DFT results

rev-vdW-DF2 run on MoNbS4 (Cm), freestanding sheet, 2 monolayers finished: cleavage energy = 0.47 J/m^2
PBEsol+DMFT run on Au4Co16Ti3Sc (P-43m) finished: largest long-lived d-shell local moment in the paramagnetic state = 0.716 Bohr magnetons, max. instantaneous d moment = 1.629 Bohr magnetons, mass enhancement factor = 2.173